Computed values

We ran GGA-PBEsol on MgTi2Sn (#123) and found that its formation energy from the elements is -0.21 eV/atom.